r2SCAN meta-GGA gives the bound Ar–vacancy pair, with the vacancy on the N site, in molybdenum nitride MoN (Pnma) (Ar with 6 Mo and 8 N neighbors) a d_min(Ar-Mo) of 2.37 Å, a d_min(Ar-N) of 2.79 Å and an Ar offset from the closest perfect-lattice N position (a vacancy) of 0.14 Å.